Computed values

With ωB97M-V/SMD//B3LYP-D4 with 12 explicit outer waters, we obtain for the aqueous equilibrium [VO(C2HO4)(OH)(H2O)2]⁺ + C2H2O4 ⇌ [VO(C2HO4)(C2H2O4)(OH)(H2O)2]⁺ (ligand, in any protonation state: oxalate) (remark: not checked against measurements, and ωB97M-V/SMD's mean absolute error on binding constants is 2.5 log units; a species often fell apart among outer waters) a logarithm of the equilibrium constant (log_10 K) at 25 °C of -2.0 and a standard Gibbs free energy of reaction at 25 °C of 11.3 kJ/mol.
With PBEsol on HSE06 geometries, we obtain for Mg on In's site next to a vacancy of P in zinc-blende InP (space group F-43m) (charge +1, spin 1/2, about C3v symmetry, nucleus: P with 4 In at 2.55 to 2.56 Å, 6.29 Å from the atom with the most spin, mean of 3 alike) (remark: this charge is never the stable one) a local spin population from Voronoi analysis of 0.009 electrons.
With DD-PBE0 on HSE06 geometries, we obtain for an Al_Sn-Ga_Sn pair in cassiterite (tin dioxide) (charge -1, spin 1/2, about Cs symmetry, nucleus: Al with 6 O at 1.87 to 2.09 Å, part of the defect, 2.09 Å from the atom with the most spin) (remark: the isotropic part lacks core polarization) an a_iso(²⁷Al) of -13.2 MHz and a b(²⁷Al) = (A_∥ − A_iso)/2 of 0.96 MHz.
Calculations on the reaction SH* → S* + H* (decomposition of an adsorbed fragment; the group's H moves to a surface As atom that is three or more bonds from its site, and its S atom bonds to a surface Al atom that is two bonds from its site) at two bonded surface atoms (Al-SH and As-H) on AlAs(110) slab, otherwise clean (periodic cell with a 1.36 nm² cross section) with rev-vdW-DF2//r2SCAN+rVV10 (remark: not checked against measurements) yield a reaction energy (to the product, at the best site found) of 0.50 eV.
With CCSD(T)//ωB97X-D3(BJ), we obtain for the gas-phase dissociative ionization e⁻ + AcOtBu → (CH3)3COCO⁺ (as loosely held pieces) + CH3 + 2 e⁻ (parent molecule: tert-butyl acetate) a thermochemical threshold E_th(0 K) of 9.72 eV.
Calculations on a C_N-Mg_B pair in boron nitride (space group F-43m, #216) (charge +1, spin 1/2, about C1 symmetry, nucleus: C with 3 B at 1.52 to 1.61 Å, 1 N at 1.56 Å and 1 Mg at 1.92 Å, part of the defect, 3.23 Å from the atom with the most spin) with PBEsol on HSE06 geometries (remark: probably depends on the cell's size) yield an isotropic ¹³C hyperfine coupling constant of 0.59 MHz, a ¹³C anisotropic hyperfine parameter b (A∥ = a + 2b) of 2.82 MHz and a local spin population from Voronoi analysis of 0.021 electrons.
Calculations on a Si atom (bonded to 4 O at 1.58 to 1.76 Å; 2.4 Å from the defect's centre; 6.0 Å into the amorphous SiO2 from the other interface) at interstitial H (charge +1; 4.9 Å into the amorphous SiO2 from the interface) in a stack of SiO2 on Si0.75Ge0.25(110) pseudomorphic to Si with PBEsol ΔSCF on HSE06 geometries (remark: atoms' shifts narrowly missed their lab check; one small model of the interface; a final state kept from drawing electrons into an empty level; the frozen core made Si's shifts 12% too large in test molecules; includes this model's interface dipole) yield a Si 2p XPS peak shift towards higher binding energy from the mean peak position inside defect-free Si0.75Ge0.25 of 5.37 eV, a Si 2p binding energy shift due to initial-state effects, relative to the line averaged over the Si0.75Ge0.25 interior before the defect is introduced of 2.94 eV and a screening contribution to the Si 2p core-level shift, referenced to the average inside the Si0.75Ge0.25 without the defect of 2.43 eV.
With r2SCAN + T-matrix and Boltzmann transport, we obtain for the Co_Si defect in zinc-blende GeSi (ordered structure, neutral charge state with 1 unpaired electron, defect concentration 1×10²⁰ cm⁻³) (remark: this method missed its lab check; leaves out scattering by the defect's spin or reorientation; rough, as its electronic state depends on the k-points; the real, disordered material conducts heat much less well) an average phonon-defect scattering rate at 0.5 THz of 0.19 ns⁻¹, an average phonon-defect scattering rate at 1 THz of 4.7 ns⁻¹, an average phonon-defect scattering rate at 1.5 THz of 80 ns⁻¹, an average phonon-defect scattering rate at 2 THz of 220 ns⁻¹, an average phonon-defect scattering rate at 3 THz of 100 ns⁻¹ and an average phonon-defect scattering rate at 4 THz of 82 ns⁻¹.